Compound & Space group & Theory & Heat of formation [eV atom⁻¹] \\
\hline
Sr3Zn2In9 & Immm, #71 & r²SCAN & -0.39 \\
ScCrRh4Al2 & P4/mmm & r²SCAN & -0.91 \\
Sc5Pd2As & I4/mcm, #140 & r²SCAN & -0.84 \\
C9H23N3Si & P-1 & r2SCAN+rVV10 & -0.14 \\
Sc4InSiN2 & P-6m2, #187 & r²SCAN & -1.34 \\
C10H12CoN2O8P2 & P-1, #2 & r2SCAN+rVV10 & -0.74 \\
ScNbFe2 & Fm-3m, #225 & r²SCAN & 0.05 \\
Zr2Rh4Ir2B & I4/mmm, #139 & r²SCAN & -0.89 \\